Simulation summary

HSE06 predicts that a Nb_Hf-Sr_Hf pair in m-hafnium oxide (charge 0, spin 1/2, about C1 symmetry, nucleus: Hf with 7 O at 1.97 to 2.41 Å, 2.09 Å from the atom with the most spin) (remark: this charge is never the stable one; the isotropic part lacks core polarization) has an isotropic ¹⁷⁷Hf hyperfine coupling a of -24.3 MHz and an axial ¹⁷⁷Hf hyperfine coupling b (A∥ = a + 2b) of -0.99 MHz.